First-principles data

[r2SCAN+rVV10] H/Si(110) surface, H-covered everywhere but the reaction site, reaction SiH2Cl2(g) → SiH2Cl* + Cl* (dissociative adsorption; SiH2Cl goes to the Ge atom and Cl to the Si atom) at two bonded surface atoms (bare Si and bare Ge), lateral cell area of 1.25 nm²: d(Si–Ge) at the TS (bond formed) = 2.82 angstrom, d(Cl–Si) at the TS (bond formed) = 2.31 angstrom, d(Si–Cl) at the TS (bond cleaved) = 2.27 angstrom, lower bound on the magnitude of the imaginary frequency at the transition state = 74 cm^-1
[r²SCAN] H_i in amorphous Ga₂O₃, q = +1, hydroxyl site: O coordinated by Ga (1.88 Å), Ga (1.94 Å), next O 2.17 Å away from H (remark: a learned potential made the glass; this method's wavenumbers just missed their lab check): harmonic ν(O-H) = 3551 cm^-1, d(O–H) = 0.976 angstrom, Bader charge of the hydrogen atom = 0.63 e
[B3LYP-D4/C-PCM] intermediate in the aqueous cleavage of the Zn-O bond of Zn(OH)(H2O)2-OZn(OH)(H2O)2 (a cluster model of an oxide of In, Ga, Zn or Sn, such as IGZO or ITO) by H3PO4, 3 further explicit waters, etchant at 1 mol/L, a path on which the metal first binds the new group; at this point: with the bond whole and a new group other than water on the metal: Zn-O bond distance (bond to the leaving group) = 2.001 angstrom
[collision-limit rate theory on ωB97M-V//ωB97X-D3(BJ)] gas-phase ligand-exchange reaction NiCl₂ + BH₃ → NiHCl + BH₂Cl (remark: not checked against measurements; no saddle was found, and the real rate may be far lower; the pair may be trapped as a complex): upper-bound log₁₀[k∞(100 °C)/(cm³ molec⁻¹ s⁻¹)] = -13.8, upper-bound log₁₀[k∞(200 °C)/(cm³ molec⁻¹ s⁻¹)] = -12.4, upper-bound log₁₀[k∞(300 °C)/(cm³ molec⁻¹ s⁻¹)] = -11.5, upper-bound log₁₀[k∞(400 °C)/(cm³ molec⁻¹ s⁻¹)] = -10.9
[r²SCAN] wurtzite GaN, Ir_Ga defect, total spin moment of 2 μB in the 0 charge state and 3 μB in the -1 charge state (remark: from an extrapolated curve; such barriers missed their lab check, and real ones can be far lower): ΔEb for hole capture, q = -1 (classical, from potential energy curves along the configuration coordinate) = 1.01 eV
[scalar-relativistic r2SCAN] free pair of neutral silicon and cesium atoms, lowest-lying state found, central collision (b = 0), energy in the centre-of-mass frame (remark: not checked against measurements): r_min(E = 1000 eV) = 0.566 angstrom, r_min(E = 3000 eV) = 0.3789 angstrom
[PBEsol] O-doped wurtzite Al₀.₇₅Sc₀.₂₅N with O on 6.25% of anion sites and charge-compensating vacancies on 2.08% of cation sites, (0001) layer biaxially strained by -2%, one Al₃₅Sc₁₂N₄₅O₃ quasirandom cell, no configurational averaging (remark: the same calculation in r2SCAN+rVV10 missed its lab check): ε∞ perpendicular to c = 5.04, optical dielectric constant along the c-axis = 5.23
[CCSD(T)//ωB97X-D3(BJ)] electron-induced heterolytic cleavage NHCl₂ → NHCl⁺ + Cl⁻ in the gas phase (remark: not checked against measurements; a ground state's spin is unsure): reaction threshold energy from thermochemistry at 0 K = 8.96 eV
[r2SCAN+rVV10] glassy Zr₂Al₂O₇, one H2O molecule, at rest in the lowest-energy site of one cell, centered 2.08 Å from the nearest atom of the pristine glass, shortest contact H–O 1.44 Å (remark: a learned potential made the glass; for the intact gas, which may also react with the glass): 7th largest harmonic wavenumber of the guest species with the host immobilized = 460 cm^-1, 8th largest harmonic wavenumber of the guest species with the host immobilized = 400 cm^-1, 9th largest harmonic wavenumber of the guest species with the host immobilized = 320 cm^-1
[ωB97X-D3(BJ)] an intermediate of the gas-phase protolysis TiI4 + N2H4 → Ti(NH2NH)I3 + HI, singlet, whose only reacting bonds are the old H-N and the new Ti-N: Ti-I internuclear distance for the bond broken in going from reactants to products = 4.45 angstrom, Mayer bond order (MBO) of the Ti–I bond cleaved during the reaction = 0.04, H-N internuclear distance for the bond broken in going from reactants to products = 1.07 angstrom, Mayer bond order (MBO) of the H–N bond cleaved during the reaction = 0.80, distance between the Ti and N atoms that become bonded in the reaction = 2.06 angstrom, Ti-N Mayer bond order (bond formed by the reaction) = 1.27
[r2SCAN+rVV10] rearranged form of fluorinated rutile TiO2(110), with terminal F and bridging F, after replacing 3.5 O per nm² by 2 F each, A = 1.15 nm² per surface cell (remark: a rebuilt layer, which a real surface needn't reach; sensitive to the slab's thickness): mean Bader charge before the modification, lifted surface Ti bonded to 4 F of the added atoms = 2.40 e, Bader charge after modification (mean), lifted surface Ti bonded to 4 added F = 2.49 e
[B2GP-PLYP-D3(BJ)//ωB97X-D3(BJ)] the gas-phase dissociation ZnMe2 → ZnMe + CH3 (remark: not checked against measurements): bond dissociation energy at 0 K = 3.08 eV